Calculated properties

We ran rev-vdW-DF2 on B2ClBr5 in Pm (at 4 GPa) and found that its theoretical energy gap is 3.1 eV.
When tetragonal Re-Ir-Ni-Ga compound Re2IrNi3Ga2 in No. 115 is calculated with DFT (PBEsol), the theoretical energy gap is 0.0 eV.